r2SCAN+rVV10 gives the etch step (*O)SiF3 + H2O(g) → *OH + SiF3(OH)(g) (H2O breaking the last Si-O back bond; once the site has reacted with 2 HF) on α-cristobalite SiO₂(101) at 4.9 NH₂/nm² (lateral cell size: 1.63 nm²) (remark: the surface is metastable, as it has a lower form; charges from the smooth valence density) a net Bader charge on the Si atom involved in the reaction at the transition state of 3.28 e and a net Bader charge on the H atom involved in the reaction at the transition state of 0.65 e.